formula  symmetry  case  functional  remark  result
(11-20) Na2K3RbAs2 surface  P3m1, trigonal  film thickness 13.3 Å  DFT (r2SCAN)  -  calculated Eg 0.31 eV
Ni2TiMgSb2  I-42d, tetragonal  point defect Cu_{Ni}, sublattice concentration 1/8  DFT (r2SCAN)  -  cell parameter a 5.972 angstrom; cell parameter along the c axis 11.96 angstrom; average distance from the dopant site to its 8 nearest neighbors 2.627 angstrom; change in cell volume per atom 0.889 %
Zr8Sc  P6/mmm, hexagonal  -  r2SCAN+SOC  doubtful: it includes the strain energy of another functional's geometry  formation energy from the elements -0.04 eV per atom
TaNb15  Cmmm  neutral O interstitial, 32-atom cell, Nb-rich  DFT (PBEsol)  -  defect formation enthalpy ΔHf -3.98 eV